DFT results

## rutile TiO₂ with 1 Ti replaced by La and 1 by Sb in a supercell of 16 formula units, lowest arrangement found, stress-free, space group P1, the ideal rutile cell's axes a ≤ b, single domain at 0 K and fixed strain
PBEsol results
remark: the same calculation in r2SCAN+rVV10 missed its lab check; the rutile cell is partly reconstructed; the rutile cell can't hold a distortion that may lower it; functionals disagree over twofold along one direction; the cell is polar, so this may be a frozen ferroelectric's response; undoped rutile TiO2 comes out much too soft
minimum principal static relative permittivity: 79.8
second-largest eigenvalue of the total (electronic + ionic) dielectric tensor: 114
max. principal static k-value: 146